First-principles data

| compound | symmetry | system | functional | result |
|---|---|---|---|---|
| Mn2FeCo4Ni5 | Pmm2 | +3% biaxial strain in the (001) plane, other dimensions held | PBEsol | net magnetic moment μ 1.38 μ_B/atom |
| Ba₇Li₂O₄₀P₁₂Sn₂ | No. 2 | - | r2SCAN | crystal density 4.018 g/cm^3; mean nearest-neighbour (NN) spacing 1.681 Å; lattice constant a 7.590 Å; cell parameter along the b axis 7.839 Å; c lattice constant 15.96 Å; average distance from the Sn site to its 6 nearest neighbors 2.653 Å |
| CTe₂ | No. 136 | - | DD-RSH-CAM | theoretical energy gap 1.47 eV |
| Ba3SrZn3H14 | P31m | - | r2SCAN | mean atomic volume 13.6 Å³/atom |